Calculations on trigonal BaRhO6Br in P312 with r²SCAN yield a crystal density of 5.270 g/cm³, a unit-cell parameter a of 5.112 angstrom, a cell parameter along the c axis of 5.794 angstrom and an average Ba-site bond length (6 nearest neighbors) of 2.647 angstrom.

With r²SCAN, we obtain for monoclinic PdPt2 in C2/m a crystal density of 18.11 g/cm³, a mean nearest-neighbor separation of 2.767 angstrom, a unit-cell parameter a of 8.784 angstrom, a b-axis lattice constant of 3.938 angstrom, a cell parameter along the c axis of 5.549 angstrom and a β (conventional cell) of 108.4 deg.

With HSE12s+SOC, we obtain for trigonal Nb2Ir3Ru3 in P-3m1 a density of states N(E) averaged over approximately E_F ± 0.4 eV of 0.602 states/eV per atom.

With PET-OMat-S (machine-learned potential), we obtain for L10 MnGa (under uniaxial strain of +1% in the [110] direction) (remark: not the ground state; doubtful: it relaxed to a cell whose proportions differ from the given one's by over 8%) a V/N of 13.5 Å³/atom.

Calculations on orthorhombic VTiTaGe3 in Imm2 (under an applied pressure of 15 GPa) with GGA-PBEsol yield a V/N of 15.2 Å³/atom.

Calculations on Cd2Sn2PSb3 in C2 (+2.4% biaxial strain in the (001) plane, other dimensions held) with r²SCAN yield a mean nearest-neighbor separation of 2.708 angstrom, a shortest Sn nearest-neighbour distance of 2.604 angstrom and a distance from tin to the furthest atom in its first coordination sphere of 2.874 angstrom.

With LDA, we obtain for trigonal HfTi4Te10 in P-3m1 a density of states N(E) averaged over approximately E_F ± 0.4 eV of 0.527 states/eV per atom.

Calculations on orthorhombic La3LuCo4Sn2 in Amm2 with PET-OMat-S (machine-learned potential) (remark: without LO-TO splitting) yield a maximum zone-center phonon frequency (no LO-TO splitting) of 247 cm⁻¹.